| Formula | Symmetry | System | Theory | Remark | Result |
|---|---|---|---|---|---|
| amorphous 1:3:6 indium-gallium-zinc oxide | - | Zn atom (bonded to 4 O; to 5 O without the defect; 2.55 Å from the defect) at an O vacancy (charge +2; the missing O was bonded to 1 Ga and 3 Zn; nearest metals Zn at 2.3 Å, Zn at 2.5 Å, Zn at 2.6 Å, Ga at 2.8 Å and Zn at 3.2 Å) | r²SCAN | such values missed their lab check; a learned potential made the glass; includes a lasting rearrangement of the glass | ⁶⁷Zn NQCC (C_Q) 25.8 MHz; quadrupolar asymmetry 0.42 |
| bare Rh(111) | - | C atom (in C10H10Co2O4; bonded to O and Co, and to Rh of the surface) of reacted dicobalt hexacarbonyl tert-butylacetylene (split into C10H10Co2O4 (on Rh) and 2 × CO (on Rh)), coverage 1.01 per nm² | PBEsol ΔSCF on r2SCAN+rVV10 geometries | not checked against measurements; other products may be lower | core-level C 1s binding-energy shift (relative to C bonded to O and Co in gaseous CCTBA, a mean over 6 such atoms, after adding the adsorbate-free surface's work function) -2.42 eV |
| oxygen vacancy point defect in non-crystalline SnO₂ | - | - | HSE06 (relaxed in HSE06) | a learned potential made the glass; not checked against measurements; the RPA puts such levels lower in energy; some of its traps are shallow in r2SCAN, and may ionise in a larger cell; at some sites another trap is over 1 eV lower | SD of the (+2/0) CTL over sites 0.60 eV; σ of ε(+2/0) over sites, after any downhill hop at each charge 0.53 eV; standard deviation among sites of the +2/0 charge transition level, both charge states confined to one site 0.53 eV |
| vacuum-separated ZrO₂ (001) slab containing 6 cation planes and constructed from the non-centrosymmetric orthorhombic structure (space group Pca2_1) | - | polar axis along c, 1×2 supercell (53 Å²) with 2 OH⁻ adsorbed on the positive surface and 2 H⁺ on the negative surface, 2 Y substituting for Zr and 1 oxygen vacancy, dopants in the outermost cation layer of the positive polar surface | r2SCAN on r2SCAN+rVV10 geometries | not checked against measurements; includes a lasting rearrangement of the host | dopant solution energy (bixbyite Y₂O₃ consumed, monoclinic ZrO₂ formed) -0.218 eV per Y |
| amorphous phase of Y₂O₃ | - | one He atom, at one cell's bottleneck, in a ring of 3 Y and 3 O atoms, centred 1.92 Å from the nearest atom of the undisturbed glass, closest contact He to O 2.08 Å | r2SCAN+rVV10 | not checked against measurements; a learned potential made the glass; bonds of the glass change | bottleneck energy of the easiest permeation path through the glass, relative to the permeant in vacuum 1.39 eV; energy barrier for diffusion along the easiest path through the glass (highest point minus lowest-energy site) 0.99 eV; permeation-barrier zero-point correction ΔE_ZPE 0.08 eV |
| Mo₂C | Pbcn | vacancy-mediated Ca diffusion, replacing molybdenum, paired with a molybdenum vacancy, axes a < c < b, rich limits from the pure elements or spontaneous vacancy formation, competing compounds not considered | PBEsol on r2SCAN geometries | the same calculation in r2SCAN missed its lab check; diffusion in real samples may be far faster | Q with thermal equilibrium vacancies (Mo-rich limit) 5.49 eV; Q with thermal equilibrium vacancies (C-rich limit) 5.18 eV |
| silicon dangling bond back-bonded to three silicon atoms near the interface of SiO₂ with Si(001) (model #3) | - | 0.8 Å into the Si from interface 2, total charge 0, reaction: Si• + HCl → Si-Cl + H | r2SCAN+rVV10 | one path at one site in one model; the released atom ends up bonded, not free; may include a change elsewhere in the stack; not checked against measurements | energy at the top of the minimum-energy path relative to the unreacted neutral dangling bond and isolated HCl 1.05 eV; energy of the final state with respect to the neutral dangling bond plus free HCl -0.03 eV |
| (100) HfF₄ with one additional HfF₄ unit | - | reaction Hf(OCH3)3* + F* + Si(CH3)3(OCH3)(g) → Hf(OCH3)4* + SiF(CH3)3(g) at the added Hf atom (originally bonded to 6 F), simulation cell with a 1.52 nm² cross-section parallel to the surface | HSE06-D3(BJ)//r2SCAN+rVV10 | not checked against measurements | ΔE of ligand uptake 0.08 eV |
| reaction Ir(EtCp)(chd)* → Ir(cyclo[C(CHCH3)CHCHCHCH])(chd)* + H* on Ir(211) | - | chd: 1,3-cyclohexadiene | r2SCAN+rVV10//rev-vdW-DF2 | the same calculation in rev-vdW-DF2 missed its lab check; an adsorbate's ring lies on the surface, and has nearly left its metal; the saddle is mainly another motion than the bond's breaking | transition-state energy relative to the adsorbed reactant 0.26 eV |
| adsorbate-free (100) surface of Si₀.₅Ge₀.₅ with p(2×2)-ordered tilted dimers | - | Cl atom (bonded to Hf; one of 2 alike) of intact adsorbed HfCl4, coverage = 0.82/nm2 | r2SCAN on r2SCAN+rVV10 geometries | one random arrangement of the alloy; less sure, as electrons probably drifted into a level that the hole pulls down | Cl Bader charge (core-hole state, incl. hole charge) 0.08 e; change in adsorbate Bader electron population from the ground state to the core-hole state (overestimates electron transfer) 0.38 |
| dried amorphous SiO2, with strained, exposed Si and 1.4 free OH per nm² | - | reaction O-H* + InMe3 → O-InMe2* + CH4 (first ligand exchange), 1.45 nm² cell | RPBE//r2SCAN+rVV10 | r2SCAN+rVV10 missed its lab check on barriers; one patch of a glass that a learned potential made | transition-state energy relative to the separated reactants 0.71 eV; ΔE‡_rev (adsorbed products → TS) 1.49 eV |
| gas-phase dissociation ScCp2Br → ScCp2 + Br | - | - | B2GP-PLYP-D3(BJ)//ωB97X-D3(BJ) | not checked against measurements | BDE(0 K) 4.56 eV |
| substitutional N on the O site in amorphous Ga-Zn-O (Ga:Zn = 5:1) | - | mean value over the sites | HSE06 | a learned potential made the glass; not checked against measurements, and a related check on crystals missed; the RPA puts such levels lower in energy | (+/-) CTL below the CBM 1.56 eV |
| near-interface Ge vacancy in GeO₂/Ge(001) | - | 0.9 Å into the Ge from interface 1, at a site bonded to 2 Ge + 2 O | HISS | one site in one model; shallow levels aren't counted; the defect moves or rebonds away from this site; includes a wider rearrangement of the stack | thermodynamically stable charge state across the entire band gap of Ge 0.00 e |
| subsurface interstitial N beneath the ferromagnetic Co(0001) surface | - | weakest-bound N at 10.5 atoms/nm² (5/cell), most stable subsurface site at depth ≤ 2.15 Å, others still adsorbed | RPBE on rescaled rev-vdW-DF2 geometries | the same calculation in rev-vdW-DF2 missed its lab check on pure metals; metastable, as a structure with another adatom moved lies lower | E_rel with respect to N_ads -0.04 eV |
| GaN | - | vacancy–B complex (VN–BGa), charge +3, Cs symmetry, local vibrational mode: the highest of 9 | r²SCAN | - | isotopic shift Δν in the harmonic approximation (¹⁰B relative to ¹¹B at the B atom of the defect) 31.5 cm-1 |
| aqueous [Co(H2PO4)2(H2O)4]⁺ | - | octahedral, singlet, ligand bound by 2 phosphoryl O, protonated at phosphoryl O ×4; ligand, in any protonation state: phosphate | ωB97M-V/SMD//B3LYP-D4 with no outer waters | - | energy of the highest occupied molecular orbital -11.141 eV; E(LUMO) (may correspond to a diffuse state) -0.919 eV; Gibbs energy of solvation in a continuum solvent -424.2 kJ/mol; dipole moment in the center-of-mass frame 20.60 D |
| unmodified Cu₂O (111) surface | - | ordered monolayer of the carboxylic acid C8H8O2 (R-COOH → RCOO* + H*, R = benzyl, H* on a surface anion), coverage 4.84 molecules nm⁻², 3 per surface cell | rev-vdW-DF2 | this kind of calculation missed its lab check; such tilts were far too large; a non-stoichiometric surface may be more stable; not every molecule is bonded to the surface; protons moved, so the layer isn't quite the equation's product; includes a rearrangement of the surface | average inclination of the tails to the substrate normal 24 degrees |
| elementary step *Al(CH₃CH(CH₂)CH₃)2F → *Al(CH₃CH(CH₂)CH₃)F + *CH₃CH(CH₂)CH₃ over the Al-terminated Ni₂Al₃ (101̄1) facet | - | - | RPBE//rev-vdW-DF2 | this method puts whole depositions too far uphill | surface reaction energy ΔE, each adsorbate in its own cell -0.32 eV |
| vacancy-compensated Er-doped Pca2₁ ZrO₂, Er on 6.25% of cation sites and vacancies on 1.56% of O sites | - | lattice-matched to the polar phase's (001) plane under +2% biaxial strain, own minimum-energy orientation, cation disorder from a single Zr₃₀Er₂O₆₃ SQS | GGA-PBEsol | not checked against measurements | energy referenced to the polar Pca21 film -12.9 meV per formula unit |
| dissociation of adsorbed SiH₃Cl into SiH₃* and Cl* on the Ni/Si-terminated (111) surface of NiSi at a Cl precoverage of 6.9 nm⁻² | - | 1.16 nm² of surface per periodic cell | RPBE//rev-vdW-DF2 | the surface itself rearranges; the layer rearranges into a higher form than its reference, and a lower one may exist; DFT didn't follow the whole path; the reactant is unbound in this method, so this means little | transition-state energy relative to the adsorbed reactant 2.28 eV |
| amorphous 3:1:1 indium-gallium-zinc oxide | - | In atom (bonded to 5 O; 3.67 Å from the defect) at an O vacancy with one H 2.8 Å away (charge -1; as H on metal; the missing O was bonded to 3 In; the metals nearest to the vacant site are In at 1.6 Å, In at 1.8 Å, In at 2.3 Å, In at 3.2 Å and Ga at 3.6 Å) | r²SCAN | such values missed their lab check, which had only other elements; a learned potential made the glass; it may ionize in a larger cell; metals trap two of the electrons, and in HSE06 such forms are almost never as stable as charge +1 | quadrupole coupling constant C_Q of ¹¹⁵In 295 MHz; quadrupolar asymmetry 0.36 |
| clean GaAs(111)A-2×2 | - | reaction P2(g) → P2* (adsorption of a growth species), 1.66 nm² cell | r2SCAN+rVV10 | not checked against measurements | energy change on adsorption ΔE -0.91 eV |
| Nb-site K in amorphous Ni₆₀Nb₄₀ | - | averaged over the different sites | RPBE on r2SCAN geometries | not checked against measurements; a learned potential made the glass; only 2 sites gave a value | E_sub (vs. bulk K and bulk Nb) 4.45 eV |